compound  space group  method  n_max − n_min  refractive index  measured
Cs2BiCl3F2  Cmcm  r²SCAN, of the electrons alone, at long wavelengths  0.215  1.740  -
TiO2-II  Pbcn  r²SCAN, of the electrons alone, at long wavelengths  0.242  2.590  TiO2 (anatase, I41/amd): refractive index = 2.55 (powder); TiO2 (rutile, P42/mnm): size of the birefringence = 0.287 (mean value)
BiSeBr  Pnma  r²SCAN, of the electrons alone  0.563  2.779  -
KLaCdAs2  Cmc2_1  r²SCAN, of the electrons alone, at long wavelengths  0.376  3.140  -
scheelite-type PbMoO4  -  r²SCAN, of the electrons alone, at long wavelengths  0.094  2.242  size of the birefringence = 0.122 (wulfenite, at 589 nm), refractive index = 2.402 (wulfenite, tetragonal, at 671 nm)
RbBiTi2O6  P4/mmm  r²SCAN, of the electrons alone  0.116  2.048  -
NaNbBr2Cl6  P-1  r²SCAN, of the electrons alone  0.435  1.945  -
K2Ti2O5  C2/m  HSE06, of the electrons alone, at long wavelengths  0.083  1.770  -
KNbO3  R-3  HSE06, of the electrons alone, at long wavelengths  0.286  1.838  KNbO3 (Amm2): refractive index = 2.2 (single crystal, at 633 nm); KNbO3 (orthorhombic, Amm2): size of the birefringence = 0.1789 (single crystal, at 532 nm)
Tl3SbS4  I-43m  r²SCAN, of the electrons alone, at long wavelengths  0.000  2.614  -
KLi2YF6  Fm-3m  HSE06, of the electrons alone, at long wavelengths  0.000  1.560  -
GeSO4  Pnma  HSE06, of the electrons alone, at long wavelengths  0.137  1.621  -
MgBe2Br6  C2/m  r²SCAN, of the electrons alone  0.046  1.841  -
AgInS2  R-3m  r²SCAN, of the electrons alone, at long wavelengths  0.026  3.124  AgInS2 (chalcopyrite, I-42d): refractive index = 2.5
BaLaAgBr6  P-6  r²SCAN, of the electrons alone, at long wavelengths  0.028  2.030  -
Cs2HgSe2  Pbam  r²SCAN, of the electrons alone  0.345  1.978  -